{"compound": "CsInI2", "space_group": "C2/c", "method": "PBEsol", "remark": "without LO-TO splitting", "top optical phonon [cm⁻¹]": 81}
{"compound": "hexagonal BaCu₂Al", "space_group": "P6₃/mmc", "method": "HSE06", "density of states within about 0.2 eV of the Fermi level [states/eV per atom]": 0.479}